Task: estimate the r2SCAN meta-GGA result for Y2ThNi9 [R-3m] (remark: the magnetic order is undecided).
Answer: largest atomic moment 0.16 μB, magnetisation 0.06 T, size of the spin polarisation at Fermi level 42 % and lead of parallel spins over the best other order 1 meV per magnetic atom

Task: estimate the r2SCAN+U result for Mg2MnGeO6 [R3] (remark: the magnetic order is undecided).
Answer: largest atomic moment 2.62 μB, magnetisation 0.36 T and lead of parallel spins over the best other order 0.0 meV per magnetic atom

As measured, MnIrSi (Pnma) has an ordered moment of 3.8 μB (for Mn, non-collinear cycloidal magnetic structure, neutron scattering).
Q: What does r2SCAN meta-GGA give for MnIrSi [Pnma]?
A: The largest atomic moment is 3.86 μB, the magnetisation is 0.00 T, the size of the spin polarisation at Fermi level is 0.00 % and the lead of parallel spins over the best other order is -24 meV per magnetic atom.

Task: estimate the r2SCAN meta-GGA result for Cu9O4 [R-3m] (remark: the magnetic order is undecided).
Answer: largest atomic moment 0.17 μB, magnetisation 0.07 T, size of the spin polarisation at Fermi level 88 % and lead of parallel spins over the best other order 2 meV per magnetic atom